[r2SCAN+rVV10] bare r-TiO₂(110) (rutile phase), O atom (in CH3O; bonded to C, and to Ti of the surface) of the adsorbed product of the step MeOH → OMe* + H* (MeOH dissociates at a bond to H), adsorbate coverage of 0.87 per nm² (remark: the product may have lower forms): bond length O-C = 1.41 Å, bond length O-Ti (to the surface) = 1.80 Å, height above the adsorbate-free surface's top heavy atom = 0.8 Å
[r2SCAN+rVV10] pristine Cu(111), O atom (in C3NiO3; bonded to C; one of 3 alike) of the adsorbed product of the step Ni(CO)4 → Ni(CO)3* + CO*, adsorbate coverage of 1.14 per nm² (remark: the product may have lower forms): bond length O-C = 1.14 Å, height above the adsorbate-free surface's top heavy atom = 3.2 Å
[r2SCAN+rVV10] pristine Mo(110), O atom (bonded to C and Hf, and to Mo of the surface; one of 3 alike) of intact adsorbed Hf(OtBu)4, adsorbate coverage of 0.65 per nm²: bond length O-C = 1.44 Å, bond length O-Hf = 2.17 Å, bond length O-Mo (to the surface) = 2.16 Å, height above the adsorbate-free surface's top heavy atom = 2.3 Å
[r2SCAN+rVV10] pristine Al(111), O atom (in C6H5CoO; bonded to C) of the adsorbed product of the step CoCp(CO)2 → Co(C5H5)(CO)* + CO*, adsorbate coverage of 0.91 per nm² (remark: the product may have lower forms): bond length O-C = 1.17 Å, height above the adsorbate-free surface's top heavy atom = 2.7 Å
[r2SCAN+rVV10] pristine surface of amorphous Al₂O₃, O atom (bonded to C) of intact adsorbed CO, adsorbate coverage of 0.90 per nm² (remark: one small patch, and a learned potential made the glass): bond length O-C = 1.12 Å, height above the adsorbate-free surface's top heavy atom = 2.6 Å
[r2SCAN+rVV10] clean hexagonal La₂O₃(0001), O atom (bonded to C, and to La of the surface; one of 3 alike) of intact adsorbed Mo(CO)6, adsorbate coverage of 0.83 per nm² (remark: a bond of the surface opens): bond length O-C = 1.15 Å, bond length O-La (to the surface) = 3.07 Å, height above the adsorbate-free surface's top heavy atom = 2.3 Å